DFT results

## monoclinic ordered Hf<sub>0.5</sub>Ti<sub>0.5</sub>NbSi<sub>4</sub> (P2)
r2SCAN results
average nearest-neighbor distance at the 14-coordinate Nb site: 2.878 Å

## rhombohedral Y<sub>2</sub>SSe<sub>2</sub> (R3m)
r2SCAN+rVV10 results
E<sub>form</sub>: -2.22 eV/atom

## monoclinic Zn<sub>4</sub>Cd<sub>2</sub>STe<sub>2</sub>Se<sub>3</sub> (Cm), biaxial ε<sub>∥</sub> = -1%, (001) plane
HSE06 results
theoretical bandgap: 1.81 eV

## In3Al2PSb4 (C2), +3% biaxial strain in the (001) plane
PET-OMAD-S (machine-learned potential) results
total energy per atom referenced to zero strain: 12.88 meV atom⁻¹
⟨σ<sub>∥</sub>⟩ (tension positive): 2.217 GPa

## CsTmS2 (R-3m), +2% biaxial strain in the (0001) plane
LDA (VWN) results
max. atomic spin moment m<sub>s</sub>: 1.619 Bohr magnetons

## orthorhombic ordered Sr<sub>0.25</sub>Ca<sub>0.75</sub>TiO<sub>3</sub> (Amm2)
PBEsol results
electron effective mass: 0.67 m₀

## tetragonal Pt<sub>5</sub>Mg<sub>2</sub>P<sub>2</sub> (P4/mmm)
PBEsol results
remark: without LO-TO splitting
ω<sub>max</sub>(Γ): 517 cm-1

## Ba2IrO4 (I4/mmm), -0.8% biaxial strain in the (100) plane
LDA results
near-Fermi-level density of states (DOS, window half-width ≈ 0.2 eV): 0.529 states/eV per atom